Simulation summary

| compound | space group | case | theory | remark | result |
|---|---|---|---|---|---|
| C12H6N4O2Zn | Pc | electrons | HSE06 with spin–orbit coupling | - | Seebeck coefficient at 600 K (doping 1e+18 per cm³) -736 μV/K; Seebeck coefficient at 600 K (doping 1e+19 per cm³) -538 μV/K; Seebeck coefficient at 600 K (doping 1e+20 per cm³) -338 μV/K; Seebeck coefficient at 600 K (doping 1e+21 per cm³) -131 μV/K |
| LiBeN | P21/c | electrons | HSE06 with spin–orbit coupling | - | Seebeck coefficient at 600 K (doping 1e+18 per cm³) -516 μV/K; Seebeck coefficient at 600 K (doping 1e+19 per cm³) -320 μV/K; Seebeck coefficient at 600 K (doping 1e+20 per cm³) -141 μV/K |
| La2Ti2O5S2 | I4/mmm | free carriers (electrons) | HSE06 with spin–orbit coupling | - | Seebeck coefficient at 600 K (doping 1e+18 per cm³) -628 μV/K; Seebeck coefficient at 600 K (doping 1e+19 per cm³) -430 μV/K; Seebeck coefficient at 600 K (doping 1e+20 per cm³) -233 μV/K; Seebeck coefficient at 600 K (doping 1e+21 per cm³) -57 μV/K |
| 6H-perovskite Ba3CaSb2O9 | - | valence-band holes | r²SCAN with spin–orbit coupling | The holes are so heavy that they may hop rather than move in bands, which the calculation assumes | Seebeck coefficient at 600 K (doping 1e+18 per cm³) 816 μV/K; Seebeck coefficient at 600 K (doping 1e+19 per cm³) 618 μV/K; Seebeck coefficient at 600 K (doping 1e+20 per cm³) 420 μV/K; Seebeck coefficient at 600 K (doping 1e+21 per cm³) 224 μV/K |
| scandium iridium carbide (Sc3IrC4) | Immm | free carriers (electrons) | r²SCAN with spin–orbit coupling | The undoped crystal's own electrons and holes change the coefficient by 10 μV/K or more up to 10²¹ per cm³ at 300 K, up to 10²¹ at 600 K and up to 10²¹ at 900 K, and the second set's often at heavier doping and lower temperature too. Those values, of which some even have their sign reversed, hang on the overlap, and on giving electrons and holes the same relaxation time. r2SCAN can close a real gap | Seebeck coefficient at 600 K (doping 1e+18 per cm³) 15 μV/K; Seebeck coefficient at 600 K (doping 1e+19 per cm³) 15 μV/K; Seebeck coefficient at 600 K (doping 1e+20 per cm³) 15 μV/K; Seebeck coefficient at 600 K (doping 1e+21 per cm³) 17 μV/K |
| beta-SnB4O7 | - | free carriers (electrons) | HSE06 with spin–orbit coupling | - | Seebeck coefficient at 600 K (doping 1e+18 per cm³) -531 μV/K; Seebeck coefficient at 600 K (doping 1e+19 per cm³) -335 μV/K; Seebeck coefficient at 600 K (doping 1e+20 per cm³) -155 μV/K; Seebeck coefficient at 600 K (doping 1e+21 per cm³) -33 μV/K |
| Ag3VSeS3 | R3m | holes | r²SCAN with spin–orbit coupling | The undoped crystal's own electrons and holes change the coefficient by 10 μV/K or more up to 10¹⁸ per cm³ at 600 K and up to 10¹⁹ at 900 K, and the second set's often at heavier doping and lower temperature too. Those values hang on the gap, and on giving electrons and holes the same relaxation time. r2SCAN usually makes a gap too narrow. HSE06 gives these bands a gap of 1.67 eV | Seebeck coefficient at 600 K (doping 1e+18 per cm³) 664 μV/K; Seebeck coefficient at 600 K (doping 1e+19 per cm³) 478 μV/K; Seebeck coefficient at 600 K (doping 1e+20 per cm³) 286 μV/K; Seebeck coefficient at 600 K (doping 1e+21 per cm³) 117 μV/K |
| Ba(H2PO2)2 | Ccce | free carriers (electrons) | r²SCAN with spin–orbit coupling | - | Seebeck coefficient at 600 K (doping 1e+18 per cm³) -555 μV/K; Seebeck coefficient at 600 K (doping 1e+19 per cm³) -358 μV/K; Seebeck coefficient at 600 K (doping 1e+20 per cm³) -174 μV/K; Seebeck coefficient at 600 K (doping 1e+21 per cm³) -65 μV/K |
| magnesium molybdenum sulfide (MgMo3S4) | P-1 | valence-band holes | HSE06 with spin–orbit coupling | - | Seebeck coefficient at 600 K (doping 1e+18 per cm³) 720 μV/K; Seebeck coefficient at 600 K (doping 1e+19 per cm³) 522 μV/K; Seebeck coefficient at 600 K (doping 1e+20 per cm³) 326 μV/K; Seebeck coefficient at 600 K (doping 1e+21 per cm³) 141 μV/K |
| Y2Ti2O5Se2 | I4/mmm | valence-band holes | r²SCAN with spin–orbit coupling | The undoped crystal's own electrons and holes change the coefficient by 10 μV/K or more up to 10¹⁹ per cm³ at 600 K and up to 10²⁰ at 900 K, and the second set's often at heavier doping and lower temperature too. Those values, of which some even have their sign reversed, hang on the gap, and on giving electrons and holes the same relaxation time. r2SCAN usually makes a gap too narrow. HSE06 gives these bands a gap of 1.13 eV | Seebeck coefficient at 600 K (doping 1e+18 per cm³) 57 μV/K; Seebeck coefficient at 600 K (doping 1e+19 per cm³) 312 μV/K; Seebeck coefficient at 600 K (doping 1e+20 per cm³) 181 μV/K; Seebeck coefficient at 600 K (doping 1e+21 per cm³) 109 μV/K |
| barium indium oxide (Ba2In2O5) | Ima2 | free carriers (electrons) | HSE06 with spin–orbit coupling | - | Seebeck coefficient at 600 K (doping 1e+18 per cm³) -423 μV/K; Seebeck coefficient at 600 K (doping 1e+19 per cm³) -231 μV/K; Seebeck coefficient at 600 K (doping 1e+20 per cm³) -80 μV/K |
| Mg(H2PO4)2·2H2O | P2_1/c | valence-band holes | r²SCAN with spin–orbit coupling | The holes are so heavy that they may hop rather than move in bands, which the calculation assumes | Seebeck coefficient at 600 K (doping 1e+18 per cm³) 830 μV/K; Seebeck coefficient at 600 K (doping 1e+19 per cm³) 632 μV/K; Seebeck coefficient at 600 K (doping 1e+20 per cm³) 433 μV/K; Seebeck coefficient at 600 K (doping 1e+21 per cm³) 232 μV/K |
| AgInTeSe | Cc | free carriers (electrons) | HSE06 with spin–orbit coupling | - | Seebeck coefficient at 600 K (doping 1e+18 per cm³) -283 μV/K; Seebeck coefficient at 600 K (doping 1e+19 per cm³) -120 μV/K |
| scandium molybdenum oxide (Sc6MoO12) | R-3 | free carriers (electrons) | HSE06 with spin–orbit coupling | The electrons are so heavy that they may hop rather than move in bands, which the calculation assumes | Seebeck coefficient at 600 K (doping 1e+18 per cm³) -792 μV/K; Seebeck coefficient at 600 K (doping 1e+19 per cm³) -593 μV/K; Seebeck coefficient at 600 K (doping 1e+20 per cm³) -395 μV/K; Seebeck coefficient at 600 K (doping 1e+21 per cm³) -195 μV/K |
| SrLa4Al4TiO15 | Cmmm | free carriers (electrons) | HSE06 with spin–orbit coupling | - | Seebeck coefficient at 600 K (doping 1e+18 per cm³) -735 μV/K; Seebeck coefficient at 600 K (doping 1e+19 per cm³) -537 μV/K; Seebeck coefficient at 600 K (doping 1e+20 per cm³) -339 μV/K; Seebeck coefficient at 600 K (doping 1e+21 per cm³) -144 μV/K |
| As2Se2S | R3m | valence-band holes | HSE06 with spin–orbit coupling | - | Seebeck coefficient at 600 K (doping 1e+18 per cm³) 690 μV/K; Seebeck coefficient at 600 K (doping 1e+19 per cm³) 492 μV/K; Seebeck coefficient at 600 K (doping 1e+20 per cm³) 297 μV/K; Seebeck coefficient at 600 K (doping 1e+21 per cm³) 118 μV/K |